DFT results

r²SCAN+rVV10 run on SrPdIn [No. 62] finished: magnetic moment per atom = 0.00 μ_B/atom
r²SCAN+rVV10 run on Sc3Si5 [No. 189] finished: magnetic moment per atom = 0.00 μ_B/atom
r²SCAN+rVV10 run on CrTi3Te8 [No. 12] finished: magnetic moment per atom = 0.00 μ_B/atom
DFT-r2SCAN run on HfTi4BN4 [I4/m] finished: magnetic moment per atom = 0.00 μ_B/atom
DFT-r2SCAN run on Hf4MnN2 [No. 63] finished: magnetic moment per atom = 0.00 μ_B/atom
r²SCAN+U run on La3VO6 [No. 36] (remark: the magnetic order is undecided) finished: magnetic moment per atom = 0.20 μ_B/atom
DFT-r2SCAN run on Ca3CdO4 [No. 65] finished: magnetic moment per atom = 0.00 μ_B/atom
DFT-r2SCAN run on Ta11Cr4 [No. 136] finished: magnetic moment per atom = 0.00 μ_B/atom
r²SCAN+U run on Cr7(PO4)6 [No. 2] finished: magnetic moment per atom = 0.00 μ_B/atom
DFT-r2SCAN run on Hf5Ru3 [No. 123] finished: magnetic moment per atom = 0.00 μ_B/atom
DFT-r2SCAN run on Rb2ZnSnSe4 [No. 70] finished: magnetic moment per atom = 0.00 μ_B/atom
DFT-r2SCAN run on Mn3Co4Ge [No. 229] finished: magnetic moment per atom = 1.63 μ_B/atom
DFT-r2SCAN run on La3ZnSi3 [No. 63] finished: magnetic moment per atom = 0.14 μ_B/atom
r²SCAN+rVV10 run on HfBi [No. 129] finished: magnetic moment per atom = 0.00 μ_B/atom
DFT-r2SCAN run on Li12Cd6In [R-3] finished: magnetic moment per atom = 0.00 μ_B/atom
DFT-r2SCAN run on Ac2Ir [No. 62] finished: magnetic moment per atom = 0.00 μ_B/atom